DFT results

PBEsol ΔSCF on r²SCAN+rVV10 geometries gives an O atom (in C5H13O2Si; bonded to C and Si; accepting an H bond from O; one of 2 alike) of the adsorbed product of the step O-H* + Si(nPr)(OMe)3 → O-Si(nPr)(OMe)2* + MeOH on α-cristobalite SiO2(101) with 4.9 single silanols per nm² (coverage 0.61 per nm²) (remark: not checked against measurements; the product may have lower forms) a core-level O 1s binding-energy shift (relative to O bonded to C and Si in gaseous Si(nPr)(OMe)3) of 0.51 eV.
LAK on r²SCAN geometries gives an O atom (bonded to 1 In and 2 Zn; 3.01 Å from the defect) at an O vacancy (charge 0; the missing O was bonded to 1 In, 1 Ga and 2 Zn; nearest metals Ga at 1.6 Å, Zn at 1.7 Å, In at 2.1 Å, Zn at 2.6 Å and Ga at 3.3 Å) in amorphous indium gallium zinc oxide with an atomic ratio of In:Ga:Zn = 1:1:4 (remark: such values missed their lab check; a learned potential made the glass) a ¹⁷O QCC (C_Q) of 5.01 MHz.
DFT (LDA) predicts that tetragonal (P42/nmc) HfO2 with La on 6.25% of the cation sites and compensating vacancies on 1.56% of the O sites (clamped to the polar phase's (001) plane at 0% biaxial strain, in its own lowest orientation, one quasi-random Hf30La2O63 cell) (remark: not checked against measurements; the tetragonal cell is distorted, and is tetragonal only on average) has a one third of the trace of the optical dielectric tensor of 5.13.
r²SCAN+rVV10 predicts that the reaction CH3* + H* → CH4(g) (recombinative desorption) at two top atoms that face each other across a trough (Ga-CH3 and P-H) on otherwise clean GaP(110) (1.25 nm² cell) has a saddle-point distance R(C···H) of the bond formed in the reaction of 1.50 Å, a TS bond length of the scissile Ga-C bond of 2.19 Å, a TS bond length of the scissile P-H bond of 1.72 Å and a lower bound on the magnitude of the unstable-mode frequency at the transition state of 1282 cm-1.
r²SCAN+rVV10 gives a top Ga atom (originally bonded to 3 N and 3 F) carrying 1 Br (the surface has 1 F fewer) on GaN(0001) with F at three quarters of a monolayer relative to the top Ga layer (1.40 nm² surface cell) (remark: the polar slab has an unscreened field) a Bader charge on Ga of 1.82 e, an outward displacement of the Ga atom of -0.06 Å, a shortest Ga–surface bond length of 1.93 Å and a number of remaining Ga–surface bonds of 5.
r²SCAN+rVV10//rev-vdW-DF2 gives the bond-breaking step MoCl₅* → MoCl₄* + chlorine adatom on molybdenum (321) with a preadsorbed CO density of 7.2 nm⁻² (surface cell area 1.11 nm²) (remark: the same calculation in rev-vdW-DF2 missed its lab check on clean surfaces' barriers; the layer rearranges into a higher form than its reference, and a lower one may exist; the clean surface's value is doubtful) a difference in gas-referenced transition-state energy between the covered and clean surfaces (covered − clean) of 3.16 eV.
harmonic transition-state theory on r²SCAN+rVV10//rev-vdW-DF2 gives the reaction Hf(CH3)2Cp2* → Hf(CH3)Cp2* + CH3* on Hf/N-terminated HfN(100) (remark: the same calculation in rev-vdW-DF2 missed its lab check on barriers) a common logarithm of the rate constant of the back reaction in s⁻¹ per site, at 300 °C and unit coverages of -2.3 and a log10 of the probability of reaction per surface impingement from the gas at 300 °C of -0.1.
HSE06 on r²SCAN geometries predicts that an In atom (neighbours O at 2.07, 2.14, 2.14 and 2.21 Å; H at 1.84 Å; nearest metal Ga at 2.98 Å; 1.84 Å from the defect) at interstitial H (charge -1; as H on metal; nearest metals In at 1.8 Å, In at 2.3 Å, Ga at 2.4 Å, Ga at 2.7 Å and Ga at 3.1 Å) in amorphous indium gallium zinc oxide with an atomic ratio of In:Ga:Zn = 1:3:2 (remark: such values missed their lab check, which had only other elements; a learned potential made the glass; usually not the lowest form at this charge; includes a lasting rearrangement of the glass) has a QCC C_Q for In-115 of 191 MHz and an EFG asymmetry parameter η of 0.67.